Computed values

bare platinum(111) versus amorphous SiO2, OH coverage 4.1 nm⁻², initial uptake of MoCl5 after the inhibitor bis(dimethylamino)dimethylsilane (100 Pa; a full layer wherever it stays), precursor pressure of 10 Pa by transition-state theory on r2SCAN+rVV10 (no better than guessing on published processes) (remark: this method missed its lab check on sticking probabilities; first steps on ideal surfaces, not a film's selectivity; one patch of a glass that a learned potential made; the slab has a lower form; this approach missed its lab check on selectivity; uptake on Pt(111) may be too high) → orders of magnitude by which uptake on Pt(111) is faster than on SiO2 at 250 °C 6.8